{"compound": "tetragonal InPt4La2Si3", "space_group": "P-4m2, no. 115", "system": "+2% biaxial strain in the (001) plane", "method": "GGA-PBEsol", "D(E) averaged from about 0.2 eV below to about 0.2 eV above EF [states/eV per atom]": 0.515, "E_strained − E_unstrained [meV/atom]": 6.939, "half-trace of the in-plane stress tensor (compression negative) [GPa]": 2.626}